Simulation summary

The (010) surface plane of titanium tantalum aluminum carbide (TiTaAl2C4) in No. 12 (film 6.2 angstroms in thickness) was studied in r2SCAN meta-GGA, where its surface formation energy equals 2.7 J/m2.